DFT results

## amorphous InGaZnO4, Ga atom (bonded to 4 O; 3.36 Å from the defect) at interstitial H (charge -1; as H on metal; nearest metals Ga at 1.9 Å, In at 1.9 Å, Ga at 3.2 Å, Ga at 3.2 Å and Ga at 3.4 Å)
r²SCAN results
remark: such values missed their lab check; a learned potential made the glass; usually not the lowest form at this charge; includes a lasting rearrangement of the glass
C_Q (e²qQ/h) of ⁷¹Ga: 13.5 MHz
EFG tensor asymmetry: 0.38